## SrPbZrTiO₆ (Pmm2), at the lattice parameters of BaSrZrTiO₆
GGA-PBE results
calculated band gap Eg: 2.25 eV

## indium(II) telluride (InTe) (P6₃/mmc), (0001) biaxial strain, ε = -2.4%
PET-OMAD-S+D3(BJ) (machine-learned potential) results
E_strain: 7.658 meV per atom
average in-plane stress (σxx + σyy)/2 (tensile > 0): -1.637 GPa

## Rb2S3 (Cmc21)
GLLB-SC results
effective mass of electrons: 0.67 m_e

## CaMg₁₄Nb (P6̄m2), (0001) biaxial strain, ε = -0.8%
GGA-PBEsol results
cell parameter a: 6.367 Å
lattice constant c: 10.21 Å
theoretical density: 2.193 g/cc
average nearest-neighbor distance: 3.053 Å
d_min(Ca–first shell): 3.184 Å
longest center-to-vertex distance in the Ca coordination polyhedron: 3.243 Å

## Hf₂Mo₃N₅ (I4/mmm)
MACE-MPA-0 (machine-learned potential) results
remark: without LO-TO splitting
highest-frequency Γ mode without LO–TO splitting: 580 cm^-1

## TiW2NbSi4 (Pmm2), +2% uniaxial strain along [010]
r²SCAN results
N(E) within ~0.2 eV of EF: 0.428 states/eV per atom
E_strain: 4.388 meV per atom
uniaxial stress σ (positive in tension): 4.755 GPa

## FeZnC₂O₆ (P1̄)
PBE+U results
total magnetic moment per atom: 0.40 μB/atom

## In₆As₅N (P31m)
GGA-PBEsol results
Voigt–Reuss–Hill shear modulus: 26.94 GPa
aggregate Young's modulus Y (VRH): 70.82 GPa
C11: 101.5 GPa
C12: 49.57 GPa
C13: 36.94 GPa
C33: 122.9 GPa

## TiNbO₄ (I4̄m2), (001) biaxial strain, ε = +1.2%
GGA-PBEsol results
cell parameter a: 3.948 Å
lattice constant c: 9.364 Å
theoretical density: 4.660 g/cc
average nearest-neighbor distance: 2.002 Å
d_min(O–first shell): 2.002 Å
longest center-to-vertex distance in the O coordination polyhedron: 2.004 Å

## tetragonal bismuth(III) oxyiodide
PBE+D3(BJ) results
lowest optical phonon frequency at Γ (imaginary shown as negative): 51.78 cm^-1
ε∞ (isotropic average): 7.933
zero-frequency electronic refractive index (directional average): 2.817

## In₂GaBi₃ (Imm2)
PET-MAD-S 1.6 (machine-learned potential) results
bulk elastic modulus: 35 GPa

## YScAl₂N₄ (Pmm2)
LDA results
harmonic average of the effective mass of holes over crystal directions: 0.423 m_e